1. RaMoF5 (P212121): r2SCAN+U nearest-neighbour bond length d(Mo–F) 2.03 Å, nearest-neighbour bond length d(Ra–F) 2.77 Å
2. cobalt germanide CoGe₂ (Pnnm, No. 58): r2SCAN nearest-neighbour bond length d(Co–Ge) 2.37 Å
3. Ta₂SiH (I4/mcm, No. 140): r2SCAN nearest-neighbour bond length d(Ta–H) 1.96 Å, nearest-neighbour Si–Si distance 2.60 Å
4. C₂₃H₂₇BrO₄ (P1, No. 1): r2SCAN+rVV10 nearest-neighbour bond length d(C–H) 1.08 Å, nearest-neighbour bond length d(C–O) 1.21 Å, nearest-neighbour C–C distance 1.34 Å, nearest-neighbour bond length d(C–Br) 1.90 Å